According to HSE06 on r²SCAN+rVV10 geometries, 2H-MoS2 (P63/mmc) with 6.25% of the S atoms replaced by Cl (2.3×10²¹ cm⁻³) (bulk layered crystal, periodic array of neutral dopants, at the undoped r2SCAN+rVV10 lattice, site symmetry 3m, no spin-orbit coupling) (remark: not checked against measurements; another form is close in energy, and other methods may prefer it; the conduction band edge is ill-defined) has a shift of the lowest majority-spin component of the split CBM relative to the undoped CBM of -0.974 eV, a spectral weight of the lowest sublevel of the split conduction band edge (majority spin) of 12 %, a ΔE on doping (2nd-lowest sublevel of the split CB edge, majority spin) of -0.218 eV, a spectral weight of the second-lowest CBM-derived level (majority spin) of 37 %, a majority-spin doping-induced shift of the third-lowest split conduction band edge level of -0.176 eV and a spectral weight of level 3 (third-lowest in energy) of the split conduction band edge, majority spin of 18 %.
At the DD-r²SCAN + one-dimensional multiphonon theory with HSE06 coupling level, B(N) in zinc-blende BN (net spin 0 μB at charge +2 and 1 μB at charge +1) (remark: a lower electronic state was found; the spin is unsure; such values missed their lab check badly, and real capture can be far faster) shows a hole capture cross section by direct multiphonon emission at 300 K for the defect in charge state +1 of 1.3e-17 cm².
According to HSE, Ga(Al) in ordered In0.5Al0.5P (P-4m2) has an only thermodynamically stable charge state of 0.00 e.
At the B2GP-PLYP-D3(BJ)//ωB97X-D3(BJ) level, gaseous NbF5(PMe3) (name: pentafluoro(trimethylphosphine)niobium) (remark: not checked against measurements) shows a vertical IP of 10.06 eV, an adiabatic ionization energy (AIE) with the cation as a loose complex of fragments of 8.63 eV, a vertical electron affinity EA_v of 0.53 eV, an EA (adiabatic) of 1.32 eV and an anion vertical electron detachment energy (VEDE) of 1.91 eV.
According to HSE, a nearest-neighbor Ta(Hf)–C(O) pair in monoclinic HfO2 (charge +2, spin 1/2, on the O site with 3 Hf at a mean 2.08 Å, about C1 symmetry, nucleus: O with 1 Ta at 2.01 Å and 2 Hf at 2.11 to 2.20 Å, 2.6 Å from the atom with the most spin) has a ¹⁷O isotropic hyperfine coupling constant of -13.9 MHz, an anisotropic ¹⁷O hyperfine coupling constant b (A∥ = a + 2b) of -8.70 MHz, a ¹⁷O quadrupole coupling constant of -2.06 MHz, an electric field gradient asymmetry parameter of 0.45, a N↑ − N↓ in the atom's Voronoi cell of 0.057 electrons and a net s-electron spin within the atom's projector augmented-wave sphere of 0.002 electrons.
According to r²SCAN with HSE06 band edges, Ce on Mg's site in MgAl2O4 spinel (Fd-3m) (remark: not checked against measurements) has a zero-phonon line for electron capture in charge state +2 of 4.23 eV, a relaxation energy E_rel (electron capture, initial charge +2) of 1.01 eV, a mean phonon energy ħω for electron capture at q = +2 of 96 meV, a Huang–Rhys factor S (lower bound, electron capture, q = +2) of 10.5, a classical energy barrier to non-radiative electron capture by the defect in charge state +2 of 2.59 eV and a FWHM at 300 K of the luminescence from electron capture by a centre of charge +2 of 0.75 eV.
According to r²SCAN-D4/SMD//B3LYP-D4 with 12 explicit outer waters, the ligand exchange reaction [Fe(NH2OH)(H2O)5]²⁺ + NH2OH → [Fe(NH2OH)2(H2O)4]²⁺ + H2O in water (ligand, in any protonation state: hydroxylamine) (remark: the same calculation in ωB97M-V/SMD missed its lab check; the method's mean absolute error on like measurements is 2.9 log units) has a lg K for complex formation at 25 °C of 1.4.
According to rev-vdW-DF2//r²SCAN+rVV10, the ligand transfer O* + COCl2 → O-COCl* + Cl*, which hands Cl to a top Ti atom (originally bonded to 5 O) on bare rutile TiO2(110) (1.15 nm² cell) (remark: not checked against measurements; sensitive to the slab's thickness) has an initial-state adsorption energy E_ads (negative values indicate binding) of -0.72 eV and a reaction energy relative to the separated reactants of -2.02 eV.
According to PBEsol + Landauer transport, H_i in bcc Mo at the asymmetric Σ75 GB (3 -4 0)/(2 -11 10), 52.2° (site ranked 148 of 210 from the most stable by a learned potential, 0.67 solute atoms per nm²) (remark: the same calculation in r2SCAN missed its lab check on pure metals' clean boundaries) has an increase in resistance-area product over the clean boundary of 0 fΩ m², an area-normalized resistance of 0.907 fΩ m², an average probability that an electron coming from the (3 -4 0) grain is reflected of 52.8 %, an average probability that an electron coming from the (2 -11 10) grain is reflected of 52.1 % and a Landauer–Büttiker conductance per unit area of 0.5783 ×10¹⁵ S/m².
At the RPBE//rev-vdW-DF2 level, the reaction SiH3Cl* → SiH2Cl* + H* on Co/Si-terminated CoSi(100) precovered with 1.9 (Cp) per nm² (1.56 nm² cell) (remark: not checked against measurements; it may split as it lands) shows a reaction energy at infinite separation of the adsorbed species of -0.13 eV.
At the RPBE on r²SCAN geometries level, an extra Pt atom in amorphous Ru37Ta37N26 (relaxed from the largest voids, mean over sites) (remark: the same calculation in r2SCAN missed its lab check; a learned potential made the glass; single hops understate the barrier to diffusion) shows a minimum single-hop barrier of 1.58 eV and an E_sol at the saddle point of the easiest hop, referenced to bulk Pt of 1.87 eV.
At the optB86b-vdW on r²SCAN geometries level, vacancy-assisted Cr migration in Ru2Al3 (I4/mmm) (on Ru's site, paired with a vacancy of Ru) (remark: not checked against measurements; an upper bound; activation energies built on it missed their lab check) shows a migration energy in the (001) plane of 2.99 eV, an Em (3D), upper bound of 6.23 eV and a highest saddle-point energy for solute jumps, relative to the most stable solute–vacancy pair of 2.70 eV.
At the PBE0-D3(BJ)/SMD//B3LYP-D4 level, the aqueous cleavage of the B-O bond of BF2-OSi(OH)3 (a cluster model of borosilicate glass) by HF with HCl (3 further explicit waters, etchant at 1 mol/L, its parts already together, associative path) (remark: this method missed its lab check; the change with temperature is unreliable; rough, as its top isn't a saddle) shows a log10 k (Eyring, per bond, k in s⁻¹, 80 °C, 1 M preassociated etchant) of 2.9.
At the r²SCAN with HSE06 band edges level, H on Sb's site in Al8SbAs7 (F-43m) (an ordered alloy) shows a transition level ε(2+/0) measured from the VBM of 0.65 eV and a transition level ε(2+/0) measured down from the CBM of 1.00 eV.
At the GGA-PBEsol level, the band of the symmetric C-H stretch of CH3 bonded to N (one mode per cell) at the reacting site after the step SiMe3(NMe2) → SiMe3* + NMe2* on clean hexagonal La2O3(0001) (1.2 nm² cell) (remark: such values missed their lab check in r2SCAN+rVV10; the product may have lower forms) shows a wave number (harmonic) of 2839 cm-1.
At the ωB97X-D3(BJ) level, the reaction of Ni(CH2CHCH2)2 with PH3 to form Ni(CH2CHCH2)(PH2) and CH3CHCH2 in the gas phase shows a r_Ni–P (new bond in product 1) of 2.14 Å, a Mayer bond order of the first product's new nickel–phosphorus bond of 1.01, a partial atomic charge (Hirshfeld) on Ni in product 1 of 0.11 e, a length of the new hydrogen–carbon bond in the second reaction product of 1.10 Å and a Mayer bond order of the new H-C bond in the second product of 0.96.
At the HSE06 on r²SCAN geometries level, an O atom (bonded to 1 In, 2 Ga and 1 Zn; 3.14 Å from the defect) at an O vacancy (charge +2; the missing O was bonded to 1 In and 1 Ga; nearest metals In at 2.3 Å, Zn at 2.9 Å, Ga at 3.1 Å, In at 3.2 Å and In at 3.3 Å) in amorphous InGaZnO4 generated with a cooling rate of 3 K/ps (remark: such values missed their lab check; a learned potential made the glass; includes a lasting rearrangement of the glass) shows a ¹⁷O quadrupole coupling C_Q (eQV_zz/h) of 3.08 MHz.
At the LAK on r²SCAN+rVV10 geometries level, 2H-WSe2 (space group P63/mmc) with Si replacing 2.08% of the Se atoms (6.7×10²⁰ cm⁻³) (bulk layered crystal, periodic array of neutral dopants, at the undoped r2SCAN+rVV10 lattice, no spin-orbit coupling) (remark: not checked against measurements) shows a computed VBM-referenced mean energy of the in-gap impurity band (IB) of 0.76 eV, a computed lower edge of the impurity band (IB) in the bandgap relative to EV of 0.70 eV, a computed upper edge of the in-gap impurity band relative to the VBM of 0.89 eV, an occupied fraction of the impurity-derived gap states of 0.0 %, a Si character of the in-gap impurity band of 26 % and a combined contribution of the sites adjacent to the Si dopant to the in-gap defect band of 24 %.
At the r²SCAN level, a nearest-neighbor O(P)–O(P) pair in zinc-blende GaP (F-43m) (charge +2, C2v symmetry, atom: the other of the defect's two O, with 3 Ga as neighbours) shows an ωE (stiffest axis, all other atoms clamped) of 419 cm-1, an Einstein-oscillator wavenumber ν̃_E for one atom vibrating along its second-stiffest axis in an otherwise rigid lattice of 394 cm-1 and an Einstein-oscillator wavenumber ν̃_E for one atom vibrating along its axis of smallest force constant in an otherwise rigid lattice of 270 cm-1.
According to HISS, a nearest-neighbor C(Si)–Al(Si) pair in beta-Si3N4 (net spin 0 μB at charge -1 and 1 μB at charge -2) (remark: the pair isn't bound at some charges; such values missed their lab check) has an E_opt (vertical), electron photoionization to the conduction band from charge -2 of 3.01 eV and an Eem for hole capture at q = -2 (vertical, if radiative) of 3.61 eV.
According to PBEsol on HSE06 geometries, Rh(i) in alpha-GaN (charge +1, spin 1, about C3v symmetry, nucleus: N with 4 Ga at 1.94 to 2.05 Å and 1 Rh at 2.42 Å, 2.42 Å from the atom with the most spin, mean of 3 alike) has a ¹⁴N isotropic hyperfine coupling constant of 19.9 MHz, a ¹⁴N dipolar HFCC A_dip (A∥ = A_iso + 2A_dip) of 2.46 MHz, a ¹⁴N quadrupole coupling constant e²qQ/h of -0.59 MHz and a N↑ − N↓ in the atom's Voronoi cell of 0.102 electrons.
At the r²SCAN+rVV10 on rev-vdW-DF2 geometries level, an ordered monolayer of the amine C10H6F17N (R-NH2 → RNH2*, R = 1H,1H,2H,2H-perfluorodecyl) on (111) face of bare rhodium (2.3 molecules per nm², 1 per cell) (remark: this kind of calculation missed its lab check; such changes were mostly too negative) shows a work function shift relative to the uncoated surface of -1.22 eV.
At the DD-r²SCAN level, Na(Ga) in β-Ga2O3 (on the Ga site with 6 O neighbours at a mean 2.00 Å, net spin 1 μB at charge -1 and 0 μB at charge -2) (remark: such barriers missed their lab check, and real ones can be far lower) shows an Eb,n (classical, CC diagram, q = -1 before capture) of 0.62 eV and a Marcus barrier for conduction-band electron capture by the -1 charge state of 0.72 eV.
According to RPBE//rev-vdW-DF2, Ni(CH2CHCH2)Cp adsorbed on Si-terminated NiSi2(111) precovered with 7.8 Cl per nm² (1.15 nm² cell) (remark: the same calculation in rev-vdW-DF2 missed its lab check on clean surfaces; it binds differently on the clean surface) has a change in adsorbate binding energy from the clean surface (positive = weakened, negative = strengthened) of 0.43 eV.
According to r²SCAN+rVV10 with HSE06 band edges, Na on Cd's site in Mg3CdTe4 (P-43m) (an ordered alloy) (remark: a further charge may be stable; this method missed its lab check) has a most positive thermodynamically stable charge state of 0.00 e and a lower limit of the stable charge states of -1 e.
At the binary-encounter-Bethe (BEB) theory on G0W0 levels//ωB97X-D3(BJ) level, gaseous TeF (name: tellurium monofluoride) (remark: not checked against measurements) shows a total electron impact ionisation cross-section at 10 eV of 0.244 Å², a total electron impact ionisation cross-section at 12 eV of 0.856 Å², a total electron impact ionisation cross-section at 15 eV of 1.66 Å², a total electron impact ionisation cross-section at 20 eV of 2.99 Å², a total electron impact ionisation cross-section at 30 eV of 4.75 Å² and a total electron impact ionisation cross-section at 50 eV of 5.96 Å².
At the GGA-PBEsol level, a (110) superlattice of perovskite SrTiO3 and SrZrO3 (1 and 3 cation planes in turn, stress-free, space group P21, pseudocubic axes a ≤ b) (remark: not checked against measurements) shows a lattice parameter a of 4.037 Å, a b-axis length of 4.037 Å, a lattice parameter c of 4.073 Å, a volume per f.u. of 66.38 Å³, an average bond angle at the anions bridging octahedra of 157.6 degrees and a max(abs(α − 90°), abs(β − 90°), abs(γ − 90°)) of 0.2 degrees.
At the DD-RSH-CAM level, Ag on Ta's site in ferroelectric LiTaO3 (R3c) (remark: less sure for a partly filled d or f shell; the carriers may be the host's own; a charge may not be stable) shows a transition level ε(4+/3+) measured from the VBM of 2.02 eV and a transition level ε(4+/3+) measured down from the CBM of 4.52 eV.
According to LAK on r²SCAN geometries, an O atom (bonded to 1 In and 2 Ga; 3.65 Å from the defect) at an O vacancy holding one H (charge -1; as H on metal; the missing O was bonded to 4 Ga; nearest metals Ga at 1.4 Å, Ga at 1.8 Å, Ga at 2.3 Å, Ga at 2.5 Å and Ga at 3.3 Å) in amorphous In-Ga oxide (In:Ga = 1:5) (remark: such values missed their lab check; a learned potential made the glass; it may ionize in a larger cell; metals trap two of the electrons, and in HSE06 such forms are almost never as stable as charge +1) has a ¹⁷O quadrupole coupling C_Q (eQV_zz/h) of 4.56 MHz.
At the HSE level, B on Al's site next to interstitial H in wurtzite AlN (P63mc) (charge 0, spin 1/2, about Cs symmetry, nucleus: Al with 4 N at 1.87 to 1.93 Å, 3.1 Å from the atom with the most spin, mean of 2 alike) (remark: this charge is never the stable one; the isotropic part lacks core polarization) shows an isotropic component of the aluminum-27 hyperfine interaction of 13.6 MHz and an axial part b of the aluminum-27 hyperfine interaction (A∥ = A_iso + 2b) of 1.11 MHz.
At the r²SCAN+rVV10 level, initially bare Nb(110), after adsorbing 13.0 S per nm² (0.92 nm² cell) (remark: a rebuilt layer, which a real surface needn't reach; from a provisional projection) shows an average S–Nb ICOHP of added S bonded to 5 Nb of -2.44 eV and an average covalent bond order ICOBI between S and Nb for newly added S bonded to 5 Nb of 0.39.
According to HSE06+D3(BJ), an O dangling bond (backed by two Hf) with Cl in place of the O near the interface of amorphous HfO2 on monolayer WS2 (1.2 Å into the amorphous HfO2 from interface 1) (remark: one site in one model; not checked against measurements) has a passivation reaction energy (negative if exothermic) exchanging atoms with Cl2 molecules and O2 molecules (Fermi level at mid-gap of monolayer WS2) of 0.14 eV.